{"formula": "Rb2CoF4", "sg": "I4/mmm", "case": "(001) facet, thickness t = 6.8 Å", "xc": "r2SCAN", "average DOS within approximately ±0.2 eV of the Fermi level [states/eV per atom]": 0.624, "spin polarization around the Fermi energy [%]": -100, "largest atomic spin magnetic moment [μ_B]": 2.745}
{"formula": "Ba6PdN", "sg": "C2/m", "case": "neutral H interstitial (H_i), pure-element reservoirs, 32-atom supercell", "xc": "HSE06", "remark": "doubtful: it includes the strain energy of another functional's geometry", "E_f [eV]": -0.76}
{"formula": "AlIn3AsSb3", "sg": "Cm", "xc": "OFR2", "remark": "doubtful: the gap is so narrow that the bands may be inverted", "mh* (harmonic average over directions) [m₀]": 0.065}
{"formula": "Zn2GeO4", "sg": "R-3", "xc": "r2SCAN", "electron band mass [m₀]": 0.30}